YCr4Al8 intermetallic (I4/mmm), (101) surface plane, outermost layer a half-occupied layer of Al, subsurface Al and Cr2Al2 and, on the other side, outermost layer a half-occupied layer of Al, subsurface YCr2Al2; r2SCAN; mean surface excess energy per unit area 1.63 J m⁻²; mean tensile surface stress τ (in-plane average) 0.2 N/m
CaV4O10 (calcium vanadium oxide) (Aem2), (102) surface plane, outermost layer a half-occupied layer of O, subsurface VO and O and, on the other side, outermost layer O, subsurface O, O, V, V, a half-occupied layer of O and O; r2SCAN; mean surface excess energy per unit area 0.54 J m⁻²; mean tensile surface stress τ (in-plane average) 0.2 N/m
YNi4In intermetallic (F-43m), (111) surface plane, outermost layer In, subsurface Ni and, on the other side, outermost layer 3 Ni, subsurface Y; r2SCAN; mean surface excess energy per unit area 1.77 J m⁻²; mean tensile surface stress τ (in-plane average) 1.0 N/m
Tm2Mo3Si4 (thulium molybdenum silicide) (P21/c), (001) surface plane, outermost layer Mo, subsurface Tm and, on the other side, outermost layer Tm, subsurface 2 Si; r2SCAN; mean surface excess energy per unit area 2.30 J m⁻²; mean tensile surface stress τ (in-plane average) 2.2 N/m
Y6C3S2 (C2/m), (001) surface, ending in 2 S over 3 Y and, on the other side, ending in 3 Y over 3 C; r2SCAN; mean surface excess energy per unit area 1.54 J m⁻²; mean tensile surface stress τ (in-plane average) -0.2 N/m
Ti2MnGa intermetallic (P4/mmm), (001) surface plane, outermost layer Ti, subsurface Mn and, on the other side, outermost layer Ga, subsurface Ti; r2SCAN; mean surface excess energy per unit area 1.90 J m⁻²; mean tensile surface stress τ (in-plane average) 2.8 N/m
CaCu5-type ThFe5, (10-11) surface plane, outermost layer a half-occupied layer of Fe, subsurface Fe and Fe and, on the other side, outermost layer a half-occupied layer of Fe, subsurface ThFe2; r2SCAN; mean surface excess energy per unit area 2.04 J m⁻²; mean tensile surface stress τ (in-plane average) 1.1 N/m
Y6AsO12 (R-3), (10-11) surface plane, outermost layer O, subsurface As and, on the other side, outermost layer O, subsurface Y; r2SCAN; mean surface excess energy per unit area 1.17 J m⁻²; mean tensile surface stress τ (in-plane average) -0.5 N/m